Calculated properties

At the DFT (r2SCAN) level, cleavage through a sheet of As on Al sites in the (111) plane of Al (space group Fm-3m) (3.63 As per nm² or 1 per 4 primitive cells of the plane, neutral cell, cut between atomic planes 2.30 Å apart) shows an energy per unit area to pull the two half-crystals rigidly apart by 0.25 Å of 0.113 J m-2, an energy per unit area to pull the two half-crystals rigidly apart by 0.45 Å of 0.311 J m-2, an energy per unit area to pull the two half-crystals rigidly apart by 0.49 Å of 0.354 J m-2, an energy per unit area to pull the two half-crystals rigidly apart by 0.65 Å of 0.523 J m-2, an energy per unit area to pull the two half-crystals rigidly apart by 0.9 Å of 0.754 J m-2 and an energy per unit area to pull the two half-crystals rigidly apart by 1.4 Å of 1.089 J m-2.
According to DFT (r2SCAN), cleavage through a sheet of Re on Cu sites in the (111) plane of Cu (space group Fm-3m) (4.52 Re per nm² or 1 per 4 primitive cells of the plane, neutral cell, cut between atomic planes 2.06 Å apart) has an energy per unit area to pull the two half-crystals rigidly apart by 0.25 Å of 0.324 J m-2, an energy per unit area to pull the two half-crystals rigidly apart by 0.45 Å of 0.797 J m-2, an energy per unit area to pull the two half-crystals rigidly apart by 0.65 Å of 1.291 J m-2, an energy per unit area to pull the two half-crystals rigidly apart by 0.9 Å of 1.838 J m-2, an energy per unit area to pull the two half-crystals rigidly apart by 1.4 Å of 2.601 J m-2 and an energy per unit area to pull the two half-crystals rigidly apart by 2.2 Å of 3.166 J m-2.
According to DFT (r2SCAN), cleavage fracture on a (111) plane decorated with Pb_Si substitutional defects in Si (space group Fd-3m, no. 227) (Pb areal density 1.95 nm⁻², i.e. 1 per 4 in-plane primitive cells, uncharged cell, interlayer spacing 2.36 Å at the cut) has an energy per unit area to pull the two half-crystals rigidly apart by 2.2 Å of 2.850 J m-2 and an energy per unit area to pull the two halves far apart without relaxation of 2.988 J m-2.